Computed values

Crystal, Symmetry, Case, experimental value, Method, ΔE_f [eV]
Ge3La2Zn6, "P-62m, #189", "neutral missing La atom, La-rich", -, r2SCAN, 3.62
GaLi2Rh, "F-43m, #216", "neutral missing Ga atom, Ga-rich", -, r2SCAN, 2.67
BaMg2P2, "P-3m1, #164", "neutral missing Ba atom, Ba-rich", -, r2SCAN+rVV10, 5.63
Sr3TiVO7, I4mm, "neutral Ti vacancy, Ti-rich", -, r2SCAN+U, 8.60
S4SnSr2, "Ama2, #40", "neutral missing Sr atom, site 4b at 0.25 0.19 0.46, Sr-rich", -, r2SCAN+rVV10, 6.94
C2ErNi, "Amm2, #38", "neutral missing Er atom, Er-rich", -, r2SCAN, 3.88
CoPt2S4, "Imma, #74", "neutral missing Pt atom, site 4e at 0 0.25 0.63, Pt-rich", -, r2SCAN, 0.61
La3Sn5, "Cmcm, #63", "neutral missing Sn atom, site 8f at 0 0.18 0.55, Sn-rich", -, r2SCAN, 0.59
AgAlMg2S4, "I-42m, #121", "neutral missing Ag atom, Ag-rich", -, r2SCAN, 1.63
AlGa7O12, "P-1, #2", "neutral missing Ga atom, site 2i at 0.41 0.41 0.8, Ga-rich", -, r2SCAN, 9.51
fcc Fe, Fm-3m, "neutral Fe vacancy, Fe-rich", "Fe (γ (fcc), Fm-3m): vacancy formation energy 1.54 eV (positron Doppler broadening)", r2SCAN, 1.67
K2NiF4-type distrontium titanate, -, "neutral missing O atom, site 4e at 0 0 0.16, O-rich", -, r2SCAN, 5.51
Se7TeZn8, "F-43m, #216", "neutral missing Zn atom, site 16e at 0.13 0.13 0.13, Zn-rich", -, r2SCAN, 3.15
NiO7P2Sr, "P21/c, #14", "neutral missing Sr atom, Sr-rich", -, r2SCAN+U, 11.85
Hf3N4Sc2, "P-3m1, #164", "neutral missing Hf atom, site 1a at 0 0 0, Hf-rich", -, r2SCAN, 3.50
vanadyl selenite (VO(SeO3)), "P21/c, #14", "neutral missing Se atom, Se-rich", -, r2SCAN+U, 1.79